Calculated properties

Compound  Symmetry  Case  Theory  Remark  Result
Si2Cl6 adsorbed on a Ni/Si-terminated NiSi(111) slab already carrying 1.3 iPr-amd per nm²  -  1.54 nm² cell, iPr-amd: N,N'-diisopropylacetamidinate  r²SCAN+rVV10//rev-vdW-DF2  the same calculation in rev-vdW-DF2 missed its lab check on clean surfaces  adsorption energy (negative values indicate binding) -0.64 eV
Ta-doped Σ9 (221)[1-10] symmetric tilt grain boundary in fcc Rh  -  GB solute coverage = 1.15 atoms nm⁻²  PBEsol  the same calculation in r2SCAN missed its lab check  strongest-binding-site segregation energy, relative to the most stable site in bulk Rh (negative if bound) -0.22 eV
bare (0001)-oriented Ru  -  band of the skeletal bend at CH bonded to two C and Ru (mixed with the skeletal bend at Ru bonded to two C and 9 Ru; bend of CH bonded to two C and Ru; the higher in wavenumber of 2 such; one mode per cell) at the reacting site before the step C5H5* → C5H4* + H* (earlier: Cp is adsorbed alone), in-plane cell area of 1.0 nm²  r²SCAN+rVV10  -  fraction of the band's vibrational character from the assigned motion 55 %
A-La2O3  -  Y_La-Zr_La pair, spin-1/2 center with charge 0, near-Cs symmetry  DD-PBE0 on HSE06 geometries  this charge is never the stable one  integrated spin density summed over all La sites 0.36 electrons; integrated spin density summed over all O sites 0.47 electrons; integrated spin density summed over all Y sites 0.00 electrons; integrated spin density summed over all Zr sites 0.17 electrons
Mo3Si  Pm-3n, #223  freestanding 1.16-nm-thick (100)-oriented thin film, 9-atomic-layer slab, Mo/Si termination on both surfaces, T = 300 K, transport along the higher-conductivity in-plane <100> direction  RPBE on rescaled r²SCAN geometries  not checked against measurements  ballistic conductance per unit width at E − E_F = -0.2 eV 12.2 G₀/nm; ballistic conductance per unit width at E − E_F = -0.1 eV 11.7 G₀/nm; ballistic conductance per unit width at E − E_F = +0.1 eV 13.0 G₀/nm; ballistic conductance per unit width at E − E_F = +0.2 eV 13.1 G₀/nm
Ge–Ge bond oxidation in GeH2(GeH3)-GeH3 (a germanium cluster model) by H2O2 in aqueous solution  -  etchant 1 mol dm⁻³, 1 additional explicit solvent water, single-step oxidation  PBE0-D3(BJ)/SMD//B3LYP-D4  this method missed its lab check  G(reactant complex) − G(separated reactants) at 25 °C 27.0 kJ mol⁻¹; Gibbs energy of the transition state relative to the separated reactants (2 Ge-O bonds form, Ge-Ge breaks and O-O breaks, 25 °C) 176.0 kJ mol⁻¹; relative Gibbs energy of the post-reaction complex (25 °C, separated reactants as zero) -313.5 kJ mol⁻¹
amorphous In-Ga-Zn-O (In:Ga:Zn = 3:2:1)  -  Ga atom (neighbours O at 1.82, 1.86, 1.88 and 1.93 Å; nearest metal In at 3.10 Å; 3.34 Å from the defect) at an O vacancy holding one H (charge 0; as H on metal; the missing O was bonded to 4 In; nearest metals In at 2.1 Å, In at 2.1 Å, In at 2.1 Å, In at 2.6 Å and In at 2.9 Å)  r²SCAN  not checked against measurements; a learned potential made the glass; it may ionize in a larger cell; this method's Ga and In couplings were 30 to 70% too small in two measured radicals; the isotropic part lacks core polarization; this form is never the stable one in HSE06  ⁶⁹Ga Fermi-contact hyperfine constant 36.1 MHz; ⁶⁹Ga principal hyperfine coupling (smallest in magnitude) 34.1 MHz; intermediate-magnitude principal value of the ⁶⁹Ga hyperfine tensor 35.5 MHz; ⁶⁹Ga HFC tensor principal value of greatest magnitude 38.8 MHz
PH3 on Al/Cu-terminated η2-CuAl(001) (axis setting b < c < a)  -  -  rev-vdW-DF2  -  shortest P-Al distance (adsorbate P, surface Al) 2.49 Å; d(P–H) in the adsorbate 1.42 Å